Simulation summary

Crystal & Symmetry & Case & Method & Volume [Å³ per atom] \\
\hline
In2Ga3N5 & I-4m2 & at 2 GPa & DFT-HSE06 & 12.8 \\
ZrTaNb2 & Fm-3m, No. 225 & - & DFT (LDA) & 17.9 \\
CaPb4Se3S2 & Cm & - & DFT-r2SCAN & 27.8 \\
TiTaRu4Al2 & P4/mmm, No. 123 & - & PET-OMAD-S (machine-learned potential) & 14.0 \\
Hf2NbPt & Fm-3m & - & rMS-RPBEl & 18.1 \\
Y6AlGaC2 & Fm-3m, No. 225 & - & DFT-PBEsol & 22.4 \\
In2Pb & C2/m, No. 12 & - & SG4 & 27.0 \\
Ag4HClBr2 & P2/m, No. 10 & - & DFT (LDA) & 18.0 \\
In6GaP4As3 & R3m, No. 160 & - & DFT-r2SCAN & 26.1 \\
PdNiGe & P4/nmm, No. 129 & (110) biaxial strain, ε = -1.5% & PET-OMAD-S (machine-learned potential) & 13.0 \\
Ga2Al3As4P & R3m, No. 160 & - & DFT-PBEsol & 22.3 \\
LiAlC2O6 & R-3, No. 148 & - & DFT-r2SCAN & 8.6 \\
Mg5ZnSe2Te4 & P3m1, No. 156 & - & r2SCAN+SOC & 30.3 \\
Pb2AlNbO6 & I4/m, No. 87 & - & SevenNet-l3i5 (machine-learned potential) & 12.5 \\
Al4NP2As & Pm, No. 6 & - & PET-MAD-S 1.6 (machine-learned potential) & 18.1 \\
CaBe2P2 & P-3m1, No. 164 & - & vdW-DF3-opt1 & 15.7 \\